Calculated properties

We ran GGA-PBEsol on rhombohedral GaMn4Si3 [R3] and found that its net magnetization is 0.59 μB per atom. We ran HISS on triclinic V2CuO6 [P-1] and found that its net magnetization is 0.11 μB per atom. When orthorhombic V2CaO5 [Pmmn] is calculated with GGA-PBEsol (remark: not the ground state), the net magnetization is 0.25 μB per atom. We ran r²SCAN+rVV10 on tetragonal PtFe7 [I4/mmm] and found that its net magnetization is 2.47 μB per atom. We ran GGA-PBEsol on orthorhombic Ni5Ge [Cmmm] and found that its net magnetization is 0.15 μB per atom. When HfNi6Zn [P-6m2] is calculated with r²SCAN, the net magnetization is 0.10 μB per atom. We ran GGA-PBEsol on monoclinic Ta2TiYO8 [P2] and found that its net magnetization is 0.08 μB per atom. We ran GGA-PBEsol on cubic PuB12 [Fm-3m] (+1% uniaxial strain along [001]) and found that its net magnetization is 0.32 μB per atom. We ran HSE03 on orthorhombic Cr2Te2BrI [Pmm2] (spins alternating (110) planes) and found that its net magnetization is 0.00 μB per atom. We ran vdW-DF-C09 on monoclinic CrLi2Br4 [C2/m] (+0.8% biaxial strain in the (010) plane) and found that its net magnetization is 0.00 μB per atom. We ran LDA on monoclinic Ru2Bi3ScO9 [C2/m] and found that its net magnetization is 0.08 μB per atom. We ran HSE on Co4PdNi [Cm] and found that its net magnetization is 1.50 μB per atom. We ran GGA-PBEsol on cubic AuFe [Pm-3m] (remark: not the ground state) and found that its net magnetization is 1.44 μB per atom. We ran GGA-PBEsol on monoclinic Ni2PtCo3FeMn [P2/m] (+2.4% biaxial strain in the (001) plane) and found that its net magnetization is 1.51 μB per atom. We ran HSEsol on orthorhombic MnCuCs2I5Cl [Fmm2] (spins 120° spiral) and found that its net magnetization is 0.00 μB per atom. When tetragonal EuHCl [P4/nmm] (+0.5% uniaxial strain along [110]) is calculated with GGA-PBEsol, the net magnetization is 2.33 μB per atom. When tetragonal Zn3Cr [I4/mmm] (spins alternating (110) planes) is calculated with HSE, the net magnetization is 0.00 μB per atom. When trigonal Pt2Co3 [P-3m1] (-1.5% biaxial strain in the (0001) plane) is calculated with GGA-PBEsol (remark: doubtful), the net magnetization is 1.07 μB per atom. We ran r²SCAN on rhombohedral Fe3VZr2 [R-3m] (spins parallel) and found that its net magnetization is 0.55 μB per atom. We ran HSE on orthorhombic MnMg2Se3 [Imm2] (at 1 GPa) and found that its net magnetization is 0.83 μB per atom. We ran r²SCAN on triclinic Cu2AgCo9 [P-1] and found that its net magnetization is 1.41 μB per atom. We ran GGA-PBEsol on tetragonal Al4NiFeRu2 [P4mm] and found that its net magnetization is 0.07 μB per atom. When cubic Ti3GeO [Pm-3m] (on the lattice of Ti3PbO) is calculated with TM, the net magnetization is 0.51 μB per atom. We ran optB86b-vdW on orthorhombic Au2V [Cmcm] and found that its net magnetization is 0.00 μB per atom.